crystal	symmetry	case	method	remark	result
Ca3PtZn8	R-3m	In substituting for Zn (6-fold site), 1 in 32	r2SCAN+SOC	-	DOS near E_F (about ±0.4 eV) 0.390 states/eV per atom
hexagonal GaTa4GeC2	P-6m2, hexagonal	vanadium at the tantalum position (site 2 of 2), substitution level 1/16	LDA	-	DOS near E_F (about ±0.4 eV) 0.421 states/eV per atom
tetragonal NiIr2ScB	P4/mmm, tetragonal	neutral vacancy on the scandium sublattice (V_Sc), 30 atoms/cell	LDA	doubtful: the average over energy may be far from the value at the Fermi level itself, and can even change the other way	DOS near E_F (about ±0.4 eV) 0.565 states/eV per atom
monoclinic Ag3RbSe2	C2/m, monoclinic	-	PBEsol	-	DOS near E_F (about ±0.4 eV) 0.126 states/eV per atom
tetragonal Pd6ScMg	P4/mmm, tetragonal	-	LDA	-	DOS near E_F (about ±0.4 eV) 0.838 states/eV per atom
tetragonal Al5ZnS8	I-4m2, tetragonal	neutral zinc on the sulfur site (Zn_S) (next to 3 Al and 1 Zn), 28 atoms/cell	PBEsol	-	DOS near E_F (about ±0.4 eV) 0.198 states/eV per atom
trigonal GeSi3C3Sn	P3m1, trigonal	phosphorus at the silicon position (P_Si) (site 2 of 6), P doping level: 5.56%	SCAN+rVV10	-	DOS near E_F (about ±0.4 eV) 0.121 states/eV per atom
monoclinic Ni7IrGeSi7	Pm, monoclinic	-	r2SCAN	-	DOS near E_F (about ±0.4 eV) 0.262 states/eV per atom
cubic Ir3Fe	Pm-3m, cubic	-	PBEsol	-	DOS near E_F (about ±0.4 eV) 1.208 states/eV per atom; near-E_F spin polarization 2.46 %
Ag5ZnSb	P4/mmm	Ni substituting for Zn, 1 in 4	PBEsol	-	DOS near E_F (about ±0.4 eV) 0.400 states/eV per atom
monoclinic CoCu2SiO5	C2/m, monoclinic	neutral silicon on the cobalt site (Si_Co), 36 atoms/cell	PBEsol	doubtful: the moment doesn't fit the electron count, so bands are partly filled on this k-mesh	DOS near E_F (about ±0.4 eV) 0.452 states/eV per atom; near-E_F spin polarization -44.01 %; net μ_spin per cell 14.71 μB; largest on-site spin moment 2.562 μB
Zr2PdSi2	Immm	neutral Si vacancy, 35-atom cell	HSEsol	-	DOS near E_F (about ±0.4 eV) 0.478 states/eV per atom